Simulation summary

crystal & space group & theory & remark & result & experiment \\
\hline
Eu$_{2}$S$_{4}$Si & P2$_{1}$/m & DFT-r2SCAN & the magnetic order is undecided & maximum atomic magnetic moment μ$_{max}$ 6.86 μB; μ$_{0M}$ 0.99 T; energy of the lowest non-ferromagnetic order relative to the ferromagnetic state 2 meV per magnetic atom & - \\
CuLaNi$_{4}$ & P-6m2 & DFT-r2SCAN & - & maximum atomic magnetic moment μ$_{max}$ 0.34 μB; μ$_{0M}$ 0.14 T; absolute spin polarisation at the Fermi level 55 %; energy of the lowest non-ferromagnetic order relative to the ferromagnetic state 13 meV per magnetic atom & - \\
GeO$_{9}$V$_{3}$ & I4cm & r2SCAN+U & the magnetic order is undecided & maximum atomic magnetic moment μ$_{max}$ 0.66 μB; μ$_{0M}$ 0.00 T; energy of the lowest non-ferromagnetic order relative to the ferromagnetic state 0.0 meV per magnetic atom & - \\
LiMnO$_{4}$P & Pnma & r2SCAN+U & - & maximum atomic magnetic moment μ$_{max}$ 4.24 μB; μ$_{0M}$ 0.00 T; energy of the lowest non-ferromagnetic order relative to the ferromagnetic state -13 meV per magnetic atom & ordered moment 5.2 μB (olivine, for Mn, neutron diffraction) \\
Co$_{4}$P$_{4}$PrSr & P4/mmm & DFT-r2SCAN & 4f moments left out; the magnetic order is undecided & maximum atomic magnetic moment μ$_{max}$ 0.73 μB; μ$_{0M}$ 0.00 T; absolute spin polarisation at the Fermi level 0.00 %; energy of the lowest non-ferromagnetic order relative to the ferromagnetic state -1 meV per magnetic atom & - \\
As$_{2}$CaNiO$_{7}$ & P2$_{1}$/c & r2SCAN+U & - & maximum atomic magnetic moment μ$_{max}$ 1.70 μB; μ$_{0M}$ 0.00 T; energy of the lowest non-ferromagnetic order relative to the ferromagnetic state -5 meV per magnetic atom & - \\
MnO$_{6}$Si$_{2}$Zn & C2/c & DFT-r2SCAN & - & maximum atomic magnetic moment μ$_{max}$ 4.07 μB; μ$_{0M}$ 0.00 T; energy of the lowest non-ferromagnetic order relative to the ferromagnetic state -1 meV per magnetic atom & - \\
As$_{2}$Ni$_{5}$O$_{12}$ & C2/m & DFT-r2SCAN & - & maximum atomic magnetic moment μ$_{max}$ 1.37 μB; μ$_{0M}$ 0.00 T; absolute spin polarisation at the Fermi level 95 %; energy of the lowest non-ferromagnetic order relative to the ferromagnetic state -17 meV per magnetic atom & - \\